First-principles data

interstitial C near SiO$_{2}$ on the (0001) and (000-1) faces of 4H-SiC, 2.1 Å into the amorphous SiO2 from interface 1, the Si face, (0001), of 4H-SiC against SiO2, bonded to 1 O at charge +2, bonded to 1 H + 1 O + 1 Si at charge -1
functional: HSE06
remark: one site in one model; the defect moves or rebonds away from this site; this method missed its lab check
C$\bar{1}$3 isotropic hyperfine constant (A$_{iso}$) on the maximum-spin atom, charge state +1: 255.1 MHz